* PdCu4 (010) surface (C2/m), 7.3 Å film: HSE06 electronic density of states near the Fermi level (within about 0.2 eV) 0.211 states/eV per atom